zinc blende gallium(III) arsenide (space group #216), point defect Te_As, 1/16 substitution
functional: LDA
remark: doubtful: it includes the strain energy of another functional's geometry
substitution energy: 1.04 eV

ordered Sn0.75Si0.25O2 (space group #65), point defect Cl_O (next to 1 Si and 2 Sn), 1/16 substitution
functional: SevenNet-l3i5+D3(BJ) (machine-learned potential)
substitution energy: 3.26 eV

SnSiC2 (space group P3m1), Bi substituting for Sn (site 1 of 3), 1 in 9
functional: PBEsol
substitution energy: 2.74 eV

Co3NiSi8 (space group #139), point defect Fe_Ni, 1/4 substitution
functional: r2SCAN
substitution energy: 1.16 eV

TaWS2Se2 (space group #156), point defect Bi_Ta (next to 3 S and 3 Se), 1/6 substitution
functional: PET-OMat-S (machine-learned potential)
remark: doubtful: it includes the strain energy of another functional's geometry
substitution energy: 4.44 eV

Ge2Si3 (space group P-1), As substituting for Ge (next to 2 Ge and 2 Si), 1 in 16
functional: r2SCAN
substitution energy: 0.57 eV

ordered KCl0.75Br0.25 (space group #166), point defect Sr_K (next to 6 Cl), +1% biaxial strain in the (0001) plane (cubic {111}), 1 in 16 substituted
functional: PBEsol
substitution energy: 0.84 eV

TiNbAlC (space group #187), point defect Ge_Al (next to 6 Al and 6 Ti), 1/8 substitution
functional: PET-OMat-S (machine-learned potential)
substitution energy: -0.42 eV

θ-aluminium oxide, point defect Si_Al (6-fold site), 1/12 substitution
functional: PET-OMAD-S (machine-learned potential)
substitution energy: 2.51 eV

TiMoS2Se2 (space group #187), point defect Sc_Ti, 1/4 substitution
functional: LDA
remark: doubtful: it includes the strain energy of another functional's geometry
substitution energy: -0.11 eV

A15 V3Ge (space group Pm-3n), In substituting for Ge, 1 in 8
functional: PBEsol
substitution energy: 2.10 eV

ZrCuSiAs (space group #129), point defect Sn_As, 1/8 substitution
functional: PET-OMat-S (machine-learned potential)
substitution energy: 1.45 eV

ZrTa4C5 (space group R-3m), Mn substituting for Zr, 1 in 4
functional: PBE
substitution energy: 3.56 eV

beta-Ti3Au (space group Pm-3n), Pt substituting for Au, 1 in 8
functional: LDA
remark: doubtful: it includes the strain energy of another functional's geometry
substitution energy: -1.05 eV

cubic Laves phase YIr2, point defect Hf_Y, 1/8 substitution
functional: r2SCAN
substitution energy: 0.68 eV

ordered GaTe0.75S0.25 (space group #156), point defect Bi_S, 1/4 substitution
functional: WC
remark: doubtful: it includes the strain energy of another functional's geometry
substitution energy: 1.28 eV

MgZnSnGeO6 (space group R3), In substituting for Zn, 1 in 4
functional: PBEsol
substitution energy: 1.19 eV

Zr2InC MAX phase, point defect Ge_In, 1/8 substitution
functional: r2SCAN
substitution energy: -0.12 eV

Ge3SSeTe (space group #156), point defect Al_Ge (next to 3 S and 3 Se), 1/12 substitution
functional: LAK
remark: doubtful: it includes the strain energy of another functional's geometry
substitution energy: -0.37 eV

TiTaAl6 (space group #65), point defect Mo_Ta, 1/4 substitution
functional: PET-OMAD-S (machine-learned potential)
substitution energy: 0.08 eV

Ti3Se4Te2 (space group #164), point defect As_Te, 1/8 substitution
functional: r2SCAN+rVV10
remark: doubtful: it includes the strain energy of another functional's geometry
substitution energy: 0.70 eV

Cd3SSe2 (space group #146), point defect P_S (site 2 of 2), 1/4 substitution
functional: MACE-MPA-0 (machine-learned potential)
substitution energy: 1.30 eV

LiPd2Sn (space group Fm-3m), Au substituting for Pd, 1 in 16
functional: AM05
remark: doubtful: it includes the strain energy of another functional's geometry
substitution energy: 0.63 eV

BaHgGeSe4 (space group #40), point defect B_Ge, 1/4 substitution
functional: PBE+D3(BJ)
remark: doubtful: it includes the strain energy of another functional's geometry
substitution energy: 1.39 eV

ordered Mg0.25Zn0.75O (space group #38), point defect Ga_Zn (site 2 of 2), 1/12 substitution
functional: PBE
substitution energy: -0.17 eV

diamond cubic elemental silicon, point defect As_Si, 1/54 substitution
functional: LDA
remark: doubtful: it includes the strain energy of another functional's geometry
substitution energy: 0.33 eV

ordered Ge0.1Si0.9 (space group #82), point defect Sb_Si (site 1 of 3), 1/27 substitution
functional: LDA
remark: doubtful: it includes the strain energy of another functional's geometry
substitution energy: 0.95 eV

Co2PtPdSi2 (space group #115), point defect Au_Pd, 1/4 substitution
functional: SCAN
remark: doubtful: it includes the strain energy of another functional's geometry
substitution energy: 0.80 eV

pyrite-type osmium(IV) sulfide, point defect P_S, 1/32 substitution
functional: r2SCAN
substitution energy: 0.77 eV

Mg2SnSe3 (space group Immm), Ga substituting for Sn, 1 in 5
functional: PW91
remark: doubtful: it includes the strain energy of another functional's geometry
substitution energy: 0.07 eV

GaIn3N4 (space group P-43m), Mg substituting for Ga, 1 in 4
functional: PBEsol+D3
remark: doubtful: it includes the strain energy of another functional's geometry
substitution energy: 0.55 eV

lithium hexafluorophosphate (space group #148), point defect As_P, 1/4 substitution
functional: LDA
remark: doubtful: it includes the strain energy of another functional's geometry
substitution energy: 3.31 eV